PBE0-D3(BJ)/SMD//B3LYP-D4 with 12 explicit outer waters predicts that the aqueous equilibrium [InF5(H2O)]²⁻ + F⁻ ⇌ [InF6]³⁻ + H2O (remark: the same calculation in ωB97M-V/SMD missed its lab check; the method's mean absolute error on like measurements is 2.2 log units) has a log10 of the stability constant at 25 °C of -2.6.
PBE0-D3(BJ)/SMD//B3LYP-D4 with no outer waters predicts that the aqueous-phase substitution reaction [Au(H2O)2]⁺ + C2H3N3 → [Au(C2H3N3)(H2O)]⁺ + H2O (ligand, in any protonation state: 1,2,4-triazole) (remark: the same calculation in ωB97M-V/SMD missed its lab check; the method's mean absolute error on like measurements is 8.8 log units) has a log10 of the stability constant at 25 °C of 11.8.
PBE0-D3(BJ)/SMD//B3LYP-D4 with 12 explicit outer waters predicts that the aqueous equilibrium [Sn(H2O)5]²⁺ + C3H3N2⁻ ⇌ [Sn(C3H4N2)(OH)(H2O)]⁺ + 3 H2O (ligand, in any protonation state: imidazole) (remark: the same calculation in ωB97M-V/SMD missed its lab check; the method's mean absolute error on like measurements is 2.2 log units) has a log10 of the stability constant at 25 °C of 15.7.
r²SCAN-D4/SMD//B3LYP-D4 with 12 explicit outer waters predicts that C3H4N2 binding to [Zn(C3H4N2)(H2O)5]²⁺ in water (giving [Zn(C3H4N2)2(H2O)4]²⁺ + H2O) (ligand, in any protonation state: imidazole) (remark: the same calculation in ωB97M-V/SMD missed its lab check; the method's mean absolute error on like measurements is 1.9 log units) has a log10 of the stability constant at 25 °C of 3.0.
r²SCAN-D4/SMD//B3LYP-D4 with 12 explicit outer waters predicts that Cl⁻ binding to [Au(H2O)4]³⁺ in water to give [AuCl(H2O)3]²⁺ and H2O (remark: the same calculation in ωB97M-V/SMD missed its lab check; the method's mean absolute error on like measurements is 1.9 log units) has a log10 of the stability constant at 25 °C of 7.6.
ωB97M-V/C-PCM//B3LYP-D4 with no outer waters gives the aqueous-phase ligand exchange [Cu(H2O)6]²⁺ + C4H4O5²⁻ → [Cu(C4H4O5)(H2O)5] + H2O (ligand, in any protonation state: L-malate) (remark: the same calculation in ωB97M-V/SMD missed its lab check) a log10 of the stability constant at 25 °C of 21.3.
LC-ωPBE-D3(BJ)/SMD//B3LYP-D4 with no outer waters gives the reaction of [Fe(H2O)6]³⁺ with C3H3N2⁻ in water to give [Fe(C3H4N2)(OH)(H2O)4]²⁺ and H2O (ligand, in any protonation state: imidazole) (remark: the same calculation in ωB97M-V/SMD missed its lab check; the method's mean absolute error on like measurements is 8.8 log units) a log10 of the stability constant at 25 °C of 33.0.
r²SCAN-D4/SMD//B3LYP-D4 with 12 explicit outer waters predicts that the stepwise complex formation reaction [Ni(H2O)6]²⁺ + F⁻ ⇌ [NiF(H2O)5]⁺ + H2O in aqueous medium (remark: the same calculation in ωB97M-V/SMD missed its lab check; the method's mean absolute error on like measurements is 1.9 log units) has a log10 of the stability constant at 25 °C of 3.5.
ωB97M-V/SMD//B3LYP-D4 with 12 explicit outer waters plus a DLPNO-CCSD(T) correction found without them gives the aqueous-phase ligand exchange equilibrium [In(H2O)6]³⁺ + C2H3N3 ⇄ [In(C2H3N3)(H2O)5]³⁺ + H2O (ligand, in any protonation state: 1,2,4-triazole) (remark: the same calculation in ωB97M-V/SMD missed its lab check; the method's mean absolute error on like measurements is 2.3 log units; a structure keeps a stray imaginary mode) a log10 of the stability constant at 25 °C of 2.3.
r²SCAN-D4/SMD//B3LYP-D4 with no outer waters gives the aqueous equilibrium [Al(H2O)6]³⁺ + C2H3O3⁻ ⇌ [Al(C2H3O3)(H2O)4]²⁺ + 2 H2O (ligand, in any protonation state: glycolate) (remark: the same calculation in ωB97M-V/SMD missed its lab check; the method's mean absolute error on like measurements is 8.8 log units) a log10 of the stability constant at 25 °C of 11.0.
PBE0-D3(BJ)/SMD//B3LYP-D4 with no outer waters gives [Fe(C6H4O2)(H2O)4]⁺(aq) + C6H4O2²⁻(aq) ⇌ [Fe(C6H4O2)2(H2O)2]⁻(aq) + 2 H2O (ligand, in any protonation state: catecholate) (remark: the same calculation in ωB97M-V/SMD missed its lab check; the method's mean absolute error on like measurements is 8.8 log units; a ligand is largely a radical, so the oxidation state is only formal) a log10 of the stability constant at 25 °C of 28.8.
ωB97M-V/C-PCM//B3LYP-D4 with no outer waters predicts that the reaction of [In(H2O)6]³⁺ with C2H3N4⁻ in water to give [In(C2H4N4)(OH)(H2O)4]²⁺ and H2O (ligand, in any protonation state: 3-amino-1,2,4-triazole) (remark: the same calculation in ωB97M-V/SMD missed its lab check) has a log10 of the stability constant at 25 °C of 32.6.
ωB97M-V/SMD//B3LYP-D4 with 12 explicit outer waters gives the aqueous equilibrium [Zn(H2O)6]²⁺ + NCS⁻ ⇌ [Zn(NCS)(H2O)5]⁺ + H2O (ligand, in any protonation state: thiocyanate) (remark: this method missed its lab check; the method's mean absolute error on like measurements is 1.8 log units) a log10 of the stability constant at 25 °C of 3.3 and a standard reaction Gibbs energy at 25 °C of -18.8 kJ/mol.
ωB97M-V/SMD//B3LYP-D4 with 12 explicit outer waters gives the reaction of [Ru(H2O)6]³⁺ with C3H3N2⁻ in water to give [Ru(C3H4N2)(OH)(H2O)4]²⁺ and H2O (ligand, in any protonation state: pyrazole) (remark: this method missed its lab check; the method's mean absolute error on like measurements is 1.8 log units) a log10 of the stability constant at 25 °C of 19.4 and a standard reaction Gibbs energy at 25 °C of -110.5 kJ/mol.
DLPNO-CCSD(T)/CBS//B3LYP-D4 plus ωB97M-V/SMD solvation with no outer waters predicts that the complexation reaction [NbCl5(H2O)] + Cl⁻ ⇌ [NbCl6]⁻ + H2O in aqueous solution (remark: the same calculation in ωB97M-V/SMD missed its lab check; the method's mean absolute error on like measurements is 9.5 log units) has a log10 of the stability constant at 25 °C of 11.8.
DLPNO-CCSD(T)/CBS//B3LYP-D4 plus ωB97M-V/SMD solvation with no outer waters gives the aqueous complexation reaction [Bi(H2O)8]³⁺ + CH2N5⁻ = [Bi(CH3N5)(OH)(H2O)5]²⁺ + 2 H2O (ligand, in any protonation state: 5-aminotetrazolate) (remark: the same calculation in ωB97M-V/SMD missed its lab check; the method's mean absolute error on like measurements is 9.5 log units) a log10 of the stability constant at 25 °C of 10.4.